Calculated properties

We ran r2SCAN meta-GGA on ordered Cd0.25Hg0.75S (R3m) (+2.4% [11-20] uniaxial strain, lateral dimensions fixed) and found that its ⟨d_NN⟩ is 2.583 Å, its shortest bond length from S to its first coordination sphere is 2.570 Å and its longest S–X distance (X = first-shell neighbor) is 2.595 Å.